DFT results

Calculations on matlockite-type BaClF with vdW-DF-cx yield a ΔEf of -3.46 eV atom⁻¹.
With r2SCAN+rVV10, we obtain for LaNiSi [P4/nmm] a ΔEf of -0.73 eV atom⁻¹.
With r2SCAN, we obtain for orthorhombic CaLaSi2 [Amm2, No. 38] a ΔEf of -0.70 eV atom⁻¹.
With PBE, we obtain for tetragonal BaOs2SiP [I4mm, No. 107] a ΔEf of -0.53 eV atom⁻¹.
In experiments on Na4V2O7 (phase not stated), the formation enthalpy is -2926.3 kJ/mol, or -2.333 eV/atom (298 K). With r2SCAN, we obtain for monoclinic Na4V2O7 [C2, No. 5] a ΔEf of -2.39 eV atom⁻¹.
Calculations on tetragonal AuO2 [P42/mnm, No. 136] with r2SCAN yield a ΔEf of 0.11 eV atom⁻¹.
Calculations on cubic antiperovskite Ba3SbN with PBE yield a ΔEf of -0.81 eV atom⁻¹.
With r2SCAN, we obtain for rhombohedral PbGe(BO3)2 [R-3, No. 148] a ΔEf of -2.11 eV atom⁻¹.
Calculations on ilmenite NaBiO3 [R-3] with r2SCAN+rVV10 yield a ΔEf of -1.32 eV atom⁻¹.
Experimentally, ThOBr2 (phase not stated) has a formation enthalpy of -270 kcal/mol (298 K). Calculations on ThOBr2 [R3m] with r2SCAN+rVV10 yield a ΔEf of -2.86 eV atom⁻¹.
Calculations on LaRuGe [P4/nmm] with r2SCAN yield a ΔEf of -0.75 eV atom⁻¹.
With r2SCAN+rVV10, we obtain for tetragonal TlInSe2 [I4/mcm, No. 140] a ΔEf of -0.67 eV atom⁻¹.
With r2SCAN, we obtain for ZrPdAu [Cmcm] a ΔEf of -0.79 eV atom⁻¹.
Calculations on hexagonal CuTaN2 [P63/mmc, No. 194] with r2SCAN+rVV10 yield a ΔEf of -0.73 eV atom⁻¹.
Calculations on monoclinic KHgSbSe3 [P21/c, No. 14] with r2SCAN+rVV10 yield a ΔEf of -0.61 eV atom⁻¹.
With r2SCAN, we obtain for orthorhombic MgPtGa [Pnma, No. 62] a ΔEf of -0.78 eV atom⁻¹.